Calculated properties

Q: What does HSE06 hybrid DFT give for an ultrathin sheet of Ge2SSe?
A: The electron affinity is 3.09 eV.

Task: estimate the DFT (PBEsol) result for a sheet of TiBr2 (+2.4% uniaxial strain along a shortest lattice vector).
Answer: electron affinity 4.10 eV

Task: estimate the optB88-vdW result for an ultrathin sheet of Y2OSe2.
Answer: electron affinity 4.84 eV

Q: What does DFT (PBE) give for a sheet of SnO (-0.8% biaxial strain in its plane)?
A: The electron affinity is 2.92 eV.

Task: estimate the DFT-LDA result for a sheet of GeSe (+2.25% biaxial strain in its plane).
Answer: electron affinity 4.68 eV

Task: estimate the DFT (PBEsol) result for a sheet of W3S4Se2 (-1.2% biaxial strain in its plane) (remark: doubtful).
Answer: electron affinity 3.40 eV

Q: What does DFT (PBEsol) give for an ultrathin sheet of SnPtS4?
A: The electron affinity is 4.89 eV.

Q: What does optB88-vdW give for an ultrathin sheet of WMoTe4?
A: The electron affinity is 3.77 eV.